DFT results

crystal & space group & method & E_form [eV per atom] \\
\hline
La₄Zn₃Bi₈ & I4̄2m & r²SCAN+rVV10 & -0.71 \\
Zr4CuC2S & P-6m2 & r2SCAN & -0.99 \\
TiCoSi & P2₁/m & r2SCAN & -0.74 \\
KCu₃P₃O₈F₆ & C2/c & r²SCAN+U & -2.24 \\
Ra₂CuHgO₄ & P4/mmm & r2SCAN & -1.73 \\
NaHgPaCl₆ & P3̄1c & r²SCAN+rVV10 & -1.85 \\
Au4GeBi2 & P21/m & r2SCAN & 0.06 \\
Nb₂RuIr & P4/mmm & r2SCAN & -0.38 \\
NaLiCO3 & P-62m & r2SCAN & -1.94 \\
YPd₆Au₂ & P4₂/mnm & r2SCAN & -0.46 \\
SrCr₂O₄ & P2₁/m & r²SCAN+U & -2.65 \\
Zn2NiWO6 & P21/c & r²SCAN+U & -1.76 \\